Calculated properties

Formula	Space group	System	Method	Remark	p-orbital spin population in the atom's PAW sphere [electrons]
α-quartz SiO2	-	P_Si-Ga_Si pair, charge +1, spin 1/2, about C1 symmetry, nucleus: O with 2 Si at 1.60 to 1.64 Å, 2.51 Å from the atom with the most spin	HSE06 hybrid DFT	HSE06, which gave the structure, may spread the hole too far	0.072
BN	F-43m, no. 216	Cr_B defect, charge 0, spin 3/2, about C2v symmetry, nucleus: N with 3 B at 1.49 to 1.53 Å and 1 Cr at 1.81 Å, 1.81 Å from the atom with the most spin, mean of 2 alike	HSE06 hybrid DFT	-	0.011
beta-Ga2O3	-	Mg_Ga-Be_Ga pair, charge -1, spin 1/2, on the Ga site with 4 O at a mean 1.84 Å and the Ga site with 6 O at a mean 2.00 Å, about C1 symmetry, nucleus: O with 1 Be at 1.66 Å and 2 Ga at 1.93 Å, 2.63 Å from the atom with the most spin	HSE06 hybrid DFT	-	0.040
monoclinic HfO2	P21/c	Si on Hf's site next to Y on Hf's site, charge 0, spin 1/2, about C1 symmetry, nucleus: O with 3 Hf at 2.12 to 2.16 Å and 1 O at 2.13 Å, with the most spin	HSE06 hybrid DFT	a lower, rearranged state exists	0.430